DFT results

ordered Ge0.5Si0.5O2 (Cmmm), under biaxial strain of +1% in the (001) plane by PBEsol -> static dielectric constant 13.0
ZrGe2SiO8 (Cmmm), under biaxial strain of +1.6% in the (001) plane by PBEsol -> static dielectric constant 74.0